Computed values

BLYP run on CdZn5Te5Se in Cm (remark: doubtful: it includes the strain energy of another functional's geometry) finished: mixing energy relative to Cd6Te5Se and Zn6Te5Se in the Cm structure = 10.77 meV atom⁻¹